| Formula | Symmetry | System | Method | Result |
|---|---|---|---|---|
| PtNi₂(100) surface | Immm, orthorhombic | 5.3 Å thick film | PBE | total magnetic moment per atom 0.65 μB per atom |
| Mg3SiGe2N6 | P31m | - | PET-OMAD-S (machine-learned potential) | volume 11.6 A^3/atom |